Task: estimate the r2SCAN+rVV10 result for the (10-10) surface plane of Zn4Sc2MgCa [R-3m] (5.4-Å-thick slab).
Answer: density of states within about 0.2 eV of the Fermi energy 0.578 states/eV per atom

Q: What does DFT (r2SCAN) give for the Zr_Ca defect in brownmillerite Al2Ca2O5 (1/8 substitution)?
A: The computed largest energy gap near the Fermi level is 2.964 eV and the computed HOMO-LUMO energy gap ΔEHL is 0.570 eV.

Q: What does PET-OMAD-S (machine-learned potential) give for Al2GaCu5 [I4/mmm]?
A: The lowest optical phonon frequency at Γ (imaginary shown as negative) is -33.36 cm-1.

Q: What does DFT (r2SCAN) give for Al substituting for Zn (next to 12 Zn) in TaZn7 [Fm-3m] (1 in 28) (remark: doubtful)?
A: The density of states within about 0.4 eV of the Fermi energy is 0.288 states/eV per atom.

Task: estimate the DFT (r2SCAN) result for the Ge_Ga defect in Ga2PdPtCa [I-4m2] (1/10 substitution).
Answer: density of states within about 0.4 eV of the Fermi energy 0.447 states/eV per atom

Task: estimate the PBEsol+DMFT result for ordered Hf0.75Ti0.25N [C2/m].
Answer: max. long-lived d moment (PM state) 0.179 Bohr magnetons and maximum instantaneous local moment of a d shell 1.471 Bohr magnetons

Task: estimate the PET-MAD-S 1.6 (machine-learned potential) result for Sc6InGaN8 [C2].
Answer: polycrystalline shear wave velocity 5.037 km/s and Debye temperature from elastic wave velocities 740.5 K

Q: What does hybrid DFT (HSE06) give for the (110) surface of BeZnTe2 [I-42d] (4.1 Å film)?
A: The computed band gap is 3.48 eV.

Task: estimate the vdW-DF3-opt1 result for an ultrathin sheet of MoSeTe [P63mc] (2-layer stack) (remark: doubtful).
Answer: CBM depth below vacuum 4.97 eV

Q: What does DFT-PBEsol give for the (101) surface plane of Sn2Pd4Ca [I4/mcm] (11.6-Å-thick slab)?
A: The density of states within about 0.2 eV of the Fermi energy is 0.443 states/eV per atom.

Q: What does hybrid DFT (HSE06) give for the (11-20) surface plane of TiCrSiN [R3m] (5.8-Å-thick slab)?
A: The magnetization M is 0.77 Bohr magnetons per atom.

Q: What does rev-vdW-DF2 give for the V_Mg⁰ defect in ordered Mg0.25Hg0.75Te [Pmn21] (32-atom simulation cell, with respect to the elemental phases) (remark: doubtful: it includes the strain energy of another functional's geometry)?
A: The formation energy is 2.55 eV.

Q: What does MACE-MPA-0+D3(BJ) (machine-learned potential) give for the (010) surface of Ca2ScOsO6 [P21/c] (11.2 Å film) (remark: not the ground state)?
A: The surface energy is 1.74 J m⁻².

Task: estimate the PBEsol+DMFT result for the Au_Co defect in GaCoIrV [F-43m] (1/8 substitution).
Answer: max. long-lived d moment (PM state) 1.303 Bohr magnetons and maximum instantaneous local moment of a d shell 1.891 Bohr magnetons

Q: What does r2SCAN+SOC give for the V_Ga⁰ defect (4-fold site) in Ga3Zn4Sr2Ge [C222] (supercell of 30 atoms)?
A: The density of states within about 0.4 eV of the Fermi energy is 0.331 states/eV per atom.

Task: estimate the N12 result for the Ga_Zn defect in ZnCdMgSe3 [Imm2] (1/5 substitution).
Answer: computed largest energy gap near the Fermi level 1.086 eV and computed HOMO-LUMO energy gap ΔEHL 0.000 eV

Q: What does DFT-PBEsol give for the (10-10) surface plane of AlCoTi [P-62m] (19.9-Å-thick slab)?
A: The density of states within about 0.2 eV of the Fermi energy is 0.698 states/eV per atom, the near-EF spin polarization is 6.37 % and the max. atomic spin moment ms is 0.273 Bohr magnetons.

Q: What does DFT (r2SCAN) give for the (100) surface of Ni7Al [I4/mmm] (7.0 Å film)?
A: The electron work function is 4.82 eV.

Q: What does MS1 give for the Cd_Al defect (site 2 of 2) in Al2NiNb [I-4m2] (x_Cd = 5.56%)?
A: The density of states within about 0.4 eV of the Fermi energy is 0.770 states/eV per atom.

Task: estimate the DFT-PBEsol result for Cu2NiLa [R3m].
Answer: stiffness matrix element C13 55.16 GPa, stiffness matrix element C33 138.9 GPa, stiffness matrix element C44 18.79 GPa, Voigt-Reuss-Hill Poisson ratio ν_VRH 0.347, longitudinal sound speed in the polycrystalline material 4.144 km/s and polycrystalline shear wave velocity 2.007 km/s

Task: estimate the DFT (r2SCAN) result for the Pd_Ag defect (next to 12 Ag) in Cu2Ag3 [P4/mmm] (1/24 substitution).
Answer: ΔE_sub -0.32 eV

Task: estimate the HSEsol result for the P_i⁰ defect in In2BPAs2 [Imm2] (supercell of 30 atoms).
Answer: density of states within about 0.4 eV of the Fermi energy 0.091 states/eV per atom

Q: What does vdW-DF3-opt2 give for the (010) surface plane of ZnCaSrAs2 [Cmc21] (8.2-Å-thick slab)?
A: The CBM depth below vacuum is 2.55 eV.

Q: What does DFT-PBEsol give for Sn2Au9W [R3] (far configuration)?
A: The density of states within about 0.4 eV of the Fermi energy is 0.476 states/eV per atom.